Computed values

As1 Na2 Sb1 Se4 in #1
functional: HSE06
calculated VBM–CBM gap: 1.54 eV

O1 Zr2 in #162
functional: r2SCAN
ρ(300 K): 45.5 μΩ-cm

Cs4HfZnBi2Te2 in Pccm
functional: r2SCAN
enthalpy of formation: -0.78 eV per atom

Cu6WO12 in R-3
functional: r2SCAN
modulus of rigidity: 41 GPa
elastic modulus: 104 GPa

Pd1 Zn3 in #139, spin-orbit: if heavy
functional: r2SCAN
phonon-limited resistivity along the most conductive direction at 300 K: 7.55 μΩ-cm
ρ_max/ρ_min over crystal directions: 1.67
phonon-limited resistivity at 77 K from the Ziman formula (r2SCAN, including any spin-orbit correction): 1.75 μΩ-cm
temperature coefficient of the phonon-limited resistivity at 300 K (r2SCAN, with any spin-orbit correction): 0.347 % per K
electron transport relaxation time τtr at 300 K (Drude model, r2SCAN, incl. any SOC correction): 10.8 fs
ωp (r2SCAN + SOC correction, if any): 7.19 eV

Co1 O4 Rb2 in #62
functional: r2SCAN+U
mean atomic volume: 18.1 Å^3/atom

Mg1 Sb2 in #98
functional: r2SCAN+rVV10
incompressibility: 35 GPa

Al1 Ca1 N3 Ti1 in #9
functional: HSE06
enthalpy of formation: -1.46 eV per atom

HfBeGe in P63/mmc, (11-24) surface
functional: r2SCAN
E_surf: 1.85 J m⁻²

Pa2Sn5Ge in P4/mmm
functional: r2SCAN
modulus of rigidity: 39 GPa
elastic modulus: 101 GPa

Al9 C16 Zr10 in #194
functional: r2SCAN, with independent particles
optical constant k of the film at 248 nm: 1.72
film RI at 248 nm: 2.80

O6 Sb2 Tl1 in #136, (110) slab
functional: r2SCAN
E_vac − EF: 5.47 eV